Calculated properties

| Formula | System | Method | Remark | Stable charge state in the p-type limit (E_F at the top of the 4H-SiC valence band) [e] | Stable defect charge in the n-type limit (E_F = E_CBM) of 4H-SiC [e] |
|---|---|---|---|---|---|
| carbon dangling bond back-bonded to three silicon atoms near the interface of SiO2 with the (11-20) face of 4H-SiC | 0.9 Å deep in the 4H-SiC, measured from interface 1 | TASK | one site in one model; shallow levels aren't counted | 0.00 | -1 |